First-principles data

Calculations on the reaction Ge2H6(g) → GeH3* + GeH3* (dissociative adsorption) at the two atoms of one dimer (bare Ge and bare Ge) on otherwise hydrogen-covered Si0.5Ge0.5(001)-(2×1) surface, epitaxially strained to the Si lattice parameter (−2.0%) (surface cell area 2.36 nm²) with transition-state theory on r2SCAN+rVV10 (remark: this method missed its lab check on barriers; one random arrangement of the alloy) yield a log10 of the rate of crossing the barrier in s⁻¹ (from the gas at 1 Torr, per free site, 400 °C) of -2.2, a log10 of the rate of crossing the barrier in s⁻¹ (from the gas at 1 Torr, per free site, 600 °C) of -1.3, a log10 of the rate of crossing the barrier in s⁻¹ (from the gas at 1 Torr, per free site, 800 °C) of -0.7, a log10 of the rate of crossing the barrier in s⁻¹ (from the gas at 1 Torr, per free site, 1000 °C) of -0.3, a log10 of the rate constant of crossing the barrier in s⁻¹ (from the adsorbed state, 400 °C) of 5.4 and a log10 of the rate constant of crossing the barrier in s⁻¹ (from the adsorbed state, 600 °C) of 7.0.
With transition-state theory on ωB97M-V//r2SCAN+rVV10 with a CCSD(T) cluster correction, we obtain for the reaction O-InMe2* + H2O → O-InMe(OH)* + CH4 (co-reactant's ligand exchange; following O-H* + InMe3 → O-InMe2* + CH4; the grafted In is bonded to one O and one OH of the surface) on α-cristobalite SiO2(101) terminated by 4.9 non-geminal single silanol groups per nm² (surface cell area 1.63 nm²) (remark: r2SCAN+rVV10 missed its lab check on barriers) a log10 of the rate of crossing the barrier in s⁻¹ (from the gas at 1 Torr, per free site, 100 °C) of -6.0, a log10 of the rate of crossing the barrier in s⁻¹ (from the gas at 1 Torr, per free site, 200 °C) of -4.3, a log10 of the rate of crossing the barrier in s⁻¹ (from the gas at 1 Torr, per free site, 300 °C) of -3.2, a log10 of the rate of crossing the barrier in s⁻¹ (from the gas at 1 Torr, per free site, 400 °C) of -2.4, a log10 of the rate constant of crossing the barrier in s⁻¹ (from the adsorbed state, 100 °C) of -3.5 and a log10 of the rate constant of crossing the barrier in s⁻¹ (from the adsorbed state, 200 °C) of 0.1.
With transition-state theory on r2SCAN+rVV10, we obtain for the reaction SiH4(g) + H* → SiH3* + H2(g) (exchange with a surface group; the molecule's Si atom gives one of its own H atoms to the leaving group, and takes the surface's) at a surface Si atom on H-covered Si(001)-2×1, strained by +3.0% in its plane (surface cell area 2.51 nm²) (remark: not checked against measurements) a log10 of the rate of crossing the barrier in s⁻¹ (from the gas at 1 Torr, per free site, 400 °C) of -11.2, a log10 of the rate of crossing the barrier in s⁻¹ (from the gas at 1 Torr, per free site, 600 °C) of -7.5, a log10 of the rate of crossing the barrier in s⁻¹ (from the gas at 1 Torr, per free site, 800 °C) of -5.1 and a log10 of the rate of crossing the barrier in s⁻¹ (from the gas at 1 Torr, per free site, 1000 °C) of -3.4.
Calculations on the reaction SiH4(g) → SiH3* + H* (dissociative adsorption) at neighbouring atoms of two dimers in one row (bare Ge and bare Ge) on clean Ge(001)-(2×1) surface (surface cell area 2.56 nm²) with transition-state theory on HSE06-D3(BJ)//r2SCAN+rVV10 (remark: r2SCAN+rVV10 missed its lab check on barriers; a lower path may exist) yield a log10 of the rate of crossing the barrier in s⁻¹ (from the gas at 1 Torr, per free site, 300 °C) of 0.5, a log10 of the rate of crossing the barrier in s⁻¹ (from the gas at 1 Torr, per free site, 400 °C) of 0.9, a log10 of the rate of crossing the barrier in s⁻¹ (from the gas at 1 Torr, per free site, 500 °C) of 1.2, a log10 of the rate constant of crossing the barrier in s⁻¹ (from the adsorbed state, 300 °C) of 6.0, a log10 of the rate constant of crossing the barrier in s⁻¹ (from the adsorbed state, 400 °C) of 6.9 and a log10 of the rate constant of crossing the barrier in s⁻¹ (from the adsorbed state, 500 °C) of 7.6.
Calculations on the etch step (*N)2(*NH)SiCl + HCl(g) → (*N)2SiCl2···*NH2 (HCl adding across the Si-N back bond (to *NH)) on Cl/NH-terminated β-Si3N4(0001) (6.0 Cl/nm², 6.0 NH/nm²) (1.50 nm² supercell) with transition-state theory on HSE06-D3(BJ)//r2SCAN+rVV10 (remark: r2SCAN+rVV10 missed its lab check on barriers) yield a log10 of the rate of crossing the barrier in s⁻¹ (from the gas at 1 Torr, per free site, 25 °C) of -30.6, a log10 of the rate of crossing the barrier in s⁻¹ (from the gas at 1 Torr, per free site, 250 °C) of -16.7, a log10 of the rate of crossing the barrier in s⁻¹ (from the gas at 1 Torr, per free site, 600 °C) of -9.2, a log10 of the rate constant of crossing the barrier in s⁻¹ (from the adsorbed state, 25 °C) of -24.5 and a log10 of the rate constant of crossing the barrier in s⁻¹ (from the adsorbed state, 250 °C) of -9.6.
With transition-state theory on RPBE//r2SCAN+rVV10, we obtain for the reaction In(CH3)3(g) → In(CH3)2* + CH3* (dissociative adsorption; In(CH3)2 goes to the N atom and CH3 to the Ga atom) at two bonded surface atoms (bare Ga and bare N) on clean GaN(11-20) surface (surface cell area 1.14 nm²) (remark: r2SCAN+rVV10 missed its lab check on barriers; a lower path may exist) a log10 of the rate of crossing the barrier in s⁻¹ (from the gas at 1 Torr, per free site, 1100 °C) of -0.5 and a log10 of the rate constant of crossing the barrier in s⁻¹ (from the adsorbed state, 700 °C) of 11.7.